First-principles data

compound & space group & system & functional & remark & result \\
\hline
CaPtIn & Pnma & - & r²SCAN & - & Ca phonon band center 162 cm⁻¹; Pt phonon band center 83 cm⁻¹; In phonon band center 118 cm⁻¹ \\
PtSnTe & Pca21 & electrons & HSE06+SOC & - & absolute Seebeck coefficient S(T = 600 K) at doping level N = 1e+18 cm⁻³ 87 uV/K; absolute Seebeck coefficient S(T = 600 K) at doping level N = 1e+19 cm⁻³ -68 uV/K; absolute Seebeck coefficient S(T = 600 K) at doping level N = 1e+20 cm⁻³ -142 uV/K; absolute Seebeck coefficient S(T = 600 K) at doping level N = 1e+21 cm⁻³ -61 uV/K \\
CaFe2O4-type CaGa2O4 & - & - & r²SCAN & - & conduction-band Fröhlich electron–phonon coupling constant 1.38; polaronic binding energy of a conduction electron 109 meV; e⁻ polaron eff. mass 0.42 m_0; mean longitudinal optical phonon energy 78 meV \\
SrLa2ZrO6 & R3 & T = 300 K & r²SCAN & - & 50% thermal conductivity accumulation frequency at 100 nm grain size 57 cm⁻¹; 90% thermal conductivity accumulation frequency at 100 nm grain size 156 cm⁻¹ \\
β-B6O & - & - & r²SCAN & - & static εr 6.3 \\
half-Heusler DyNiBi & - & conduction electrons & r2SCAN+SOC & The undoped crystal's own electrons and holes change the coefficient by 10 μV/K or more up to 10¹⁸ per cm³ at 300 K, up to 10¹⁹ at 600 K and up to 10²⁰ at 900 K, and the second set's often at heavier doping and lower temperature too. Those values hang on the gap, and on giving electrons and holes the same relaxation time. In the DFT code and without spin-orbit coupling, HSE06 gives these bands a gap of 0.31 eV & absolute Seebeck coefficient S(T = 600 K) at doping level N = 1e+18 cm⁻³ -15 uV/K; absolute Seebeck coefficient S(T = 600 K) at doping level N = 1e+19 cm⁻³ -174 uV/K; absolute Seebeck coefficient S(T = 600 K) at doping level N = 1e+20 cm⁻³ -281 uV/K; absolute Seebeck coefficient S(T = 600 K) at doping level N = 1e+21 cm⁻³ -108 uV/K \\
Fe5SiB2 & I4/mcm & T = 300 K & r²SCAN & - & cubic anharmonicity of the forces at classical thermal amplitudes as a percentage of the harmonic term 14; four-phonon percentage of the total scattering rate of heat-carrying phonons 5; coherences' conductivity κC as a percentage of total lattice thermal conductivity 2 \\
LiScS2 & R-3m & conduction electrons & r2SCAN+SOC & - & absolute Seebeck coefficient S(T = 900 K) at doping level N = 1e+18 cm⁻³ -703 uV/K; absolute Seebeck coefficient S(T = 900 K) at doping level N = 1e+19 cm⁻³ -505 uV/K; absolute Seebeck coefficient S(T = 900 K) at doping level N = 1e+20 cm⁻³ -309 uV/K; absolute Seebeck coefficient S(T = 900 K) at doping level N = 1e+21 cm⁻³ -136 uV/K \\